compound	symmetry	functional	Hill-averaged shear modulus G_H [GPa]	Young's modulus (Voigt–Reuss–Hill average) [GPa]	Poisson's ratio (Voigt–Reuss–Hill average)	polycrystalline longitudinal sound velocity [km/s]	isotropic aggregate V_S [km/s]	Θ_D (elastic) [K]
monoclinic lead tin magnesium telluride (Pb2SnMgTe4)	C2/m, no. 12	SevenNet-l3i5 (machine-learned potential)	20.51	52.17	0.272	3.110	1.740	180.3